Formula, Space group, Functional, Result
Zr5SnSi2, I4/mcm, r²SCAN, ρ 6.435 g cm⁻³; mean nearest-neighbor separation 2.748 angstrom; unit cell dimension a 7.116 angstrom; c 12.86 angstrom; d_avg (Zr site to first-shell neighbours) 3.016 angstrom
CrPt6Pb, P4/mmm, GGA-PBEsol, ρ 18.96 g cm⁻³; mean nearest-neighbor separation 2.732 angstrom; unit cell dimension a 3.956 angstrom; c 8.000 angstrom; mean bond length between the Pb site and its 12 nearest neighbours 2.878 angstrom
Al3AsIn3N3P2, "P1, #1", r²SCAN, ρ 4.792 g cm⁻³; mean nearest-neighbor separation 2.098 angstrom; unit cell dimension a 6.379 angstrom; cell parameter along the b axis 7.388 angstrom; c 8.888 angstrom
Al8Cu4Zr, "I4/mmm, #139", GGA-PBEsol, ρ 4.973 g cm⁻³; mean nearest-neighbor separation 2.584 angstrom; unit cell dimension a 8.625 angstrom; c 5.039 angstrom; mean bond length between the Zr site and its 20 nearest neighbours 3.167 angstrom